DFT results

diffusion of Si in bulk bcc Mo / RPBE (remark: the same calculation in r2SCAN missed its lab check) / energy of Si in the substitutional position above its ground-state configuration there 0.00 eV / substitutional silicon–molybdenum vacancy pair energy relative to the most stable silicon state there 2.60 eV
silicon diffusion along the Σ5 (310)[001] symmetric tilt grain boundary in fcc copper / r2SCAN meta-GGA (remark: this method missed its lab check) / energy of Si in the substitutional position above its ground-state configuration there 0.00 eV / substitutional silicon–copper vacancy pair energy relative to the most stable silicon state there 0.52 eV / Si interstitial(cy) energy relative to the Si ground-state configuration there 0.21 eV